Q: What does r2SCAN give for Pd3Au2In8 (space group Cmmm, No. 65)?
A: The absorption of a small sphere in water (400 to 700 nm) is 15 μm²/μm³ and the absorption of a small sphere in water (700 to 1350 nm) is 4.1 μm²/μm³.

Task: estimate the r2SCAN result for Ba2CaAl2Ge2 (space group Immm, No. 71).
Answer: absorption of a small sphere in water (400 to 700 nm) 13 μm²/μm³ and absorption of a small sphere in water (700 to 1350 nm) 4.3 μm²/μm³

Task: estimate the r2SCAN+rVV10 result for monoclinic NbTe2 (space group C2/m, No. 12).
Answer: absorption of a small sphere in water (400 to 700 nm) 13 μm²/μm³ and absorption of a small sphere in water (700 to 1350 nm) 6.2 μm²/μm³

Task: estimate the r2SCAN result for CaCu5-type ThIr5.
Answer: absorption of a small sphere in water (400 to 700 nm) 13 μm²/μm³ and absorption of a small sphere in water (700 to 1350 nm) 2.7 μm²/μm³

Task: estimate the r2SCAN result for Ag5Au2Zn5 (space group C2/m, No. 12).
Answer: absorption of a small sphere in water (400 to 700 nm) 20 μm²/μm³ and absorption of a small sphere in water (700 to 1350 nm) 1.5 μm²/μm³

Task: estimate the r2SCAN result for Y2ScMgC (space group P4/mmm, No. 123).
Answer: absorption of a small sphere in water (400 to 700 nm) 16 μm²/μm³ and absorption of a small sphere in water (700 to 1350 nm) 7.0 μm²/μm³

Q: What does r2SCAN give for Ba2AgAu7 (space group P-4m2, No. 115)?
A: The absorption of a small sphere in water (400 to 700 nm) is 27 μm²/μm³ and the absorption of a small sphere in water (700 to 1350 nm) is 6.1 μm²/μm³.

Task: estimate the r2SCAN result for Zr5Ge4 (space group P6_3/mcm, No. 193).
Answer: absorption of a small sphere in water (400 to 700 nm) 13 μm²/μm³ and absorption of a small sphere in water (700 to 1350 nm) 4.9 μm²/μm³

Task: estimate the r2SCAN result for HfTi3Pd12 (space group P4/mmm).
Answer: absorption of a small sphere in water (400 to 700 nm) 8.0 μm²/μm³ and absorption of a small sphere in water (700 to 1350 nm) 1.8 μm²/μm³

Task: estimate the r2SCAN+rVV10 result for Y3SiTe2 (space group Immm, No. 71).
Answer: absorption of a small sphere in water (400 to 700 nm) 13 μm²/μm³ and absorption of a small sphere in water (700 to 1350 nm) 9.0 μm²/μm³

Q: What does r2SCAN give for CaCu4Sn2 (space group I4/mcm, No. 140)?
A: The absorption of a small sphere in water (400 to 700 nm) is 14 μm²/μm³ and the absorption of a small sphere in water (700 to 1350 nm) is 7.4 μm²/μm³.

Task: estimate the r2SCAN result for Y3Cu6Ga5 (space group Immm).
Answer: absorption of a small sphere in water (400 to 700 nm) 19 μm²/μm³ and absorption of a small sphere in water (700 to 1350 nm) 5.2 μm²/μm³

Task: estimate the r2SCAN result for MgPd4Al3 (space group P4/mmm, No. 123).
Answer: absorption of a small sphere in water (400 to 700 nm) 38 μm²/μm³ and absorption of a small sphere in water (700 to 1350 nm) 1.1 μm²/μm³

Task: estimate the r2SCAN+rVV10 result for SrPd3Bi3 (space group P6_3/m, No. 176).
Answer: absorption of a small sphere in water (400 to 700 nm) 21 μm²/μm³ and absorption of a small sphere in water (700 to 1350 nm) 6.7 μm²/μm³

Q: What does r2SCAN give for Cu3Pd3Se8 (space group R-3m, No. 166)?
A: The absorption of a small sphere in water (400 to 700 nm) is 23 μm²/μm³ and the absorption of a small sphere in water (700 to 1350 nm) is 5.6 μm²/μm³.

Q: What does r2SCAN give for Y5PtS4 (space group I4/mmm)?
A: The absorption of a small sphere in water (400 to 700 nm) is 37 μm²/μm³ and the absorption of a small sphere in water (700 to 1350 nm) is 8.6 μm²/μm³.